Computed values

Li₂MnCrO₄ (#15) | PBE+U | magnetization M: 0.0 Bohr magnetons per atom
CoAlB (Cmcm) | DFT-r2SCAN | magnetization M: 0.0 Bohr magnetons per atom